Within r2SCAN+SOC, NbSe (space group P6₃/mmc) is found to have a density of states within about 0.2 eV of the Fermi level of 0.728 states/eV per atom and a mean Fermi velocity of 4.904 10⁵ m/s.